MnAs2 in I2_12_12_1 by HSE06 hybrid DFT -> computed direct gap Eg^dir 1.29 eV, computed Eg (with SOC) 1.25 eV
La3Ga3Al2SnO14 in P321 by r2SCAN meta-GGA -> shear modulus 50 GPa, Young's modulus 135 GPa